First-principles data

1. indium phosphide InP in P6<sub>3</sub>mc, hexagonal wurtzite, tensile loading parallel to [2-1-10], cell otherwise free to deform: DFT (r2SCAN) volumetric strain at a tensile strain of 28.1% 0.7 %
2. ZrN in Fm-3m, under a constant hydrostatic pressure of 8 GPa, in tension along [111], other stresses relaxed, stress and strain counted from the hydrostatic state: DFT (r2SCAN) (remark: past the first instability in r2SCAN) volumetric strain at a tensile strain of 22.5% 12.0 %, volumetric strain at a tensile strain of 25% 13.8 %, volumetric strain at a tensile strain of 27.5% 15.7 %, volumetric strain at a tensile strain of 30% 17.6 %, volumetric strain at a tensile strain of 32.5% 19.6 %, volumetric strain at a tensile strain of 35% 21.7 %
3. CaO in Fm-3m, in shear on (111) along [11-2], other stresses relaxed: DFT (r2SCAN) (remark: past the first instability in r2SCAN) relative volume change at 21% shear strain 4.5 %, relative volume change at 24.5% shear strain 6.1 %, relative volume change at 28% shear strain 7.9 %, relative volume change at 31.5% shear strain 10.1 %, relative volume change at 35% shear strain 12.3 %, relative volume change at 38.5% shear strain 14.8 %